Simulation summary

crystal & space group & system & functional & remark & result \\
\hline
Hf3Rh2CuGaAl2 & Amm2 & - & HISS & - & N(E) within ~0.2 eV of EF 0.157 states/eV per atom \\
SrNbO3(100) & Pnma & slab thickness = 5.7 Å & DFT-PBEsol & doubtful & N(E) within ~0.2 eV of EF 0.415 states/eV per atom \\
AgInSn & P2/m & - & DFT-HSE06 & doubtful & N(E) within ~0.2 eV of EF 0.318 states/eV per atom \\
Au3Ag & P63/mmc & - & MS0 & - & N(E) within ~0.2 eV of EF 0.300 states/eV per atom \\
BaY3Ru(001) & Pmma & slab thickness = 19.9 Å & BLYP & - & N(E) within ~0.2 eV of EF 1.098 states/eV per atom \\
Ru2CoNi3(11-20) & P3m1 & slab thickness = 7.8 Å & DFT-HSE06 & - & N(E) within ~0.2 eV of EF 0.366 states/eV per atom; spin polarization near the Fermi level 16.30 %; largest atomic spin magnetic moment 2.204 μB \\
Sc3O & R-3c & - & DFT-r2SCAN & - & N(E) within ~0.2 eV of EF 1.049 states/eV per atom \\
MnAuAg(110) & I4mm & slab thickness = 4.7 Å & HSEsol & - & N(E) within ~0.2 eV of EF 0.358 states/eV per atom; spin polarization near the Fermi level -8.31 %; largest atomic spin magnetic moment 4.584 μB \\
RuPdO4(100) & Cmmm & slab thickness = 9.5 Å & DFT-PBEsol & - & N(E) within ~0.2 eV of EF 0.652 states/eV per atom \\
BaCu2P2(100) & P4/nmm & slab thickness = 8.5 Å & DFT-r2SCAN & - & N(E) within ~0.2 eV of EF 0.410 states/eV per atom \\
MnB & Cmcm & (001) surface, 8.8 Å film & DFT-PBEsol & - & N(E) within ~0.2 eV of EF 0.475 states/eV per atom; spin polarization near the Fermi level -2.75 %; largest atomic spin magnetic moment 2.581 μB \\
Sc2Te3 & C2/m & - & DFT-PBEsol & - & N(E) within ~0.2 eV of EF 0.097 states/eV per atom; GH 26.29 GPa; Hill-averaged Young's modulus 64.71 GPa; νH 0.231; polycrystalline longitudinal sound velocity 3.694 km s⁻¹; vt (polycrystal) 2.185 km s⁻¹ \\
La6GeTe3S2 & C2/m & (010) surface, 19.3 Å film & r²SCAN+D3(BJ)-ATM+SOC & - & N(E) within ~0.2 eV of EF 0.489 states/eV per atom \\
Ti4MnIr & - & (110) surface slab, roughly 8 angstroms thick & DFT-PBEsol & - & N(E) within ~0.2 eV of EF 0.966 states/eV per atom; largest atomic spin magnetic moment 0.000 μB \\
In3Sb2 & P-3m1 & (10-10) surface, 17.0 Å film & MGGAC & - & N(E) within ~0.2 eV of EF 0.185 states/eV per atom \\
VMo3(010) & Immm & slab thickness = 8.7 Å & N12 & doubtful & N(E) within ~0.2 eV of EF 0.827 states/eV per atom \\